First-principles data

We ran DFT-HSE06 on Ag2Br6Pt (R-3, No. 148) and found that its theoretical least direct gap is 2.17 eV.